compound  space group  system  functional  remark  result
Nb4Ni  Fmmm  (010) surface, 4.3 Å film  r²SCAN  -  average nearest-neighbor distance 2.626 angstrom; extent of the slab's atomic coordinates along the surface normal 2.172 angstrom; minimum interatomic distance 2.305 angstrom
YLuO<sub>3</sub>  R-3  -  MACE-MPA-0 (machine-learned potential)  -  bulk modulus B 146 GPa
GdAgSi  P-62m  -  SevenNet-0 (machine-learned potential)  -  C<sub>44</sub> 37.87 GPa; Hill-averaged Poisson ratio 0.333; polycrystalline longitudinal sound velocity 4.054 km/s; v<sub>t</sub> (polycrystal) 2.030 km/s; elastic Debye temperature θ<sub>D</sub> 247.0 K
MgVO<sub>3</sub>  Cmcm  nickel-on-magnesium substitution, 1 in 6  HSE06  -  theoretical widest DOS gap near the Fermi level E<sub>F</sub> 3.541 eV; theoretical ε(lowest unoccupied) − ε(highest occupied) 3.541 eV; total magnetic moment per cell 8 μ_B; largest atomic spin magnetic moment 1.728 μ_B
Ti<sub>3</sub>V<sub>2</sub>C<sub>5</sub>  C2/m  -  r2SCAN+SOC  -  formation energy from the elements -0.86 eV atom⁻¹
Sc<sub>2</sub>Se<sub>3</sub>  -  lead-on-scandium substitution in a sheet, 1 in 14  HSE06  -  theoretical widest DOS gap near the Fermi level E<sub>F</sub> 1.234 eV; theoretical ε(lowest unoccupied) − ε(highest occupied) 0.725 eV; total magnetic moment per cell 1 μ_B; largest atomic spin magnetic moment 0.159 μ_B
TiPt2Ga  Pmmn  -  r²SCAN  -  density of electronic states g(E) within roughly 0.4 eV on either side of the Fermi level 0.528 states/eV per atom
CrS<sub>2</sub>  R3m  2D form, 1 layer  LAK  -  electron effective mass m* 0.86 m_e
Ti<sub>4</sub>CoAl<sub>3</sub>  Cm  platinum-on-cobalt substitution, 1 in 5  BEEF-vdW  -  density of electronic states g(E) within roughly 0.4 eV on either side of the Fermi level 0.964 states/eV per atom
Fe<sub>2</sub>Co<sub>3</sub>Ni<sub>2</sub>  C2/m  (100) face, 11.5 Å film  HSE06  doubtful: it includes the strain energy of another functional's geometry  E<sub>surf</sub> 2.14 J m-2
CuGeNO  Pmc2<sub>1</sub>  (010) face, 13.5 Å film  r²SCAN  -  average nearest-neighbor distance 1.826 angstrom; extent of the slab's atomic coordinates along the surface normal 10.58 angstrom; minimum interatomic distance 1.766 angstrom
Cd<sub>8</sub>S<sub>5</sub>SeTe<sub>2</sub>  Pmm2  -  r²SCAN  -  atomic volume 28.2 A^3/atom
NbMoN<sub>2</sub>  Pmma  neutral missing nitrogen atom (next to 4 Mo and 2 Nb), 32-atom cell  PBEsol+DMFT  -  maximum long-time d-shell magnetic moment in the paramagnetic phase 0.130 μ_B; largest instantaneous d-shell magnetic moment 1.696 μ_B
NdTeCl  P4/nmm  (001) face, 8.0 Å film  HSE06  -  largest atomic spin magnetic moment 2.872 μ_B
RhAl<sub>5</sub>  I4/mcm  neutral missing aluminum atom (9-fold site), 48-atom cell  r2SCAN+SOC  -  density of electronic states g(E) within roughly 0.4 eV on either side of the Fermi level 0.300 states/eV per atom
La<sub>2</sub>RhSn<sub>4</sub>  Amm2  -  HSE12s  -  theoretical bandgap energy 0.00 eV